formula & space group & case & theory & remark & result & experiment \\
\hline
Sb2SeTe2 & - & two-dimensional structure, +4.8% biaxial strain in its plane & r2SCAN meta-GGA & - & calculated band gap 0.36 eV & - \\
ordered Sn0.125Si0.875 & P-43m & - & DFT (PBE) & - & calculated band gap 0.19 eV & - \\
PSbO4 & Cmmm & - & DFT (PBEsol) & - & density 5.545 g/cm³; mean distance to the nearest neighbour 1.798 Å; lattice constant a 6.801 Å; lattice constant b 6.857 Å; lattice constant c 2.784 Å; mean distance from the Sb site to its 6 nearest neighbours 2.261 Å & PSbO4 (P21/m): density 4.45 g/cm³ (X-ray density) \\
ordered Ge0.75Si0.25 & P-4m2 & -3% biaxial strain in the (100) plane, other dimensions held & HSEsol & doubtful: the step to a band edge, which was taken from another method's bands, may not hold here & calculated smallest direct gap 0.699 eV & - \\
otavite (CdCO3) & R-3c & - & HSE06 hybrid DFT & - & calculated smallest direct gap 5.606 eV & - \\
Sc3B5Sb8 & P3m1 & - & PBE+D3(BJ) & - & energy of formation 0.22 eV/atom & - \\
AlB2-type TaB2 & P6/mmm & -0.75% biaxial strain in the (0001) plane & DFT (PBE) & - & lattice constant a 3.074 Å; lattice constant c 3.350 Å; density 12.27 g/cm³; mean distance to the nearest neighbour 1.997 Å; shortest distance from Ta to its first shell of neighbours 2.440 Å; longest distance from Ta to its first shell of neighbours 2.440 Å & unstrained TaB2 (P6/mmm): density 12.54 g/cm³; unstrained TaB2 (hexagonal, P6/mmm): a = 3.088, c = 3.226 Å \\
zirconium oxide (ZrO2) & Pbcn & +6.75% shear strain between [100] and [001] & DFT (PBEsol) & - & calculated band gap 3.65 eV & unstrained ZrO2 (phase not stated): band gap 5.8 eV \\